1. tetragonal CaSrSi₄ (100) (I4̄m2, #119), film 8.6 angstroms in thickness: HSE03+SOC (remark: doubtful: it includes the strain energy of another functional's geometry) surface energy per unit area 0.8 J/m2